Calculated properties

AMSET without the carriers' screening of phonons (r²SCAN's bands fitted to HSE06's, with spin-orbit coupling) predicts that Ga4GeSb2Te (I-42m) has an AMSET-predicted Seebeck coefficient α at 600 K for 10¹⁹ cm⁻³ electron doping of -239 uV/K and an electron POP scattering rate at 600 K (undoped crystal) of 13.5 per ps.
AMSET without the carriers' screening of phonons (r²SCAN's bands fitted to HSE06's, with spin-orbit coupling) gives tetragonal CdZn4Se4S (I-4, No. 82) (temperature: 600, bands: hse06, carriers: electrons, doping: 19) an AMSET-predicted Seebeck coefficient α at 600 K for 10¹⁹ cm⁻³ electron doping of -159 uV/K, a peak n-type thermoelectric power factor S²σ at 600 K from AMSET of 4.0 μW/(cm K²), an AMSET power factor at 600 K and optimal electron doping along the most favourable axis of 4.1 μW/(cm K²), an n-type power factor anisotropy at 600 K (AMSET, best-axis peak over worst-axis value at the same doping) of 1.0 and a maximum figure of merit zT under electron doping at 600 K using an assumed lattice thermal conductivity of 0.20.
AMSET without the carriers' screening of phonons (r²SCAN's bands fitted to HSE06's, with spin-orbit coupling) gives orthorhombic AgMg2InSe4 (Pmn21, No. 31) (temperature: 600, bands: hse06, carriers: electrons, doping: 19) an AMSET-predicted Seebeck coefficient α at 600 K for 10¹⁹ cm⁻³ electron doping of -183 uV/K, a peak n-type thermoelectric power factor S²σ at 600 K from AMSET of 3.7 μW/(cm K²), an AMSET power factor at 600 K and optimal electron doping along the most favourable axis of 3.9 μW/(cm K²), an n-type power factor anisotropy at 600 K (AMSET, best-axis peak over worst-axis value at the same doping) of 1.1 and a maximum figure of merit zT under electron doping at 600 K using an assumed lattice thermal conductivity of 0.19.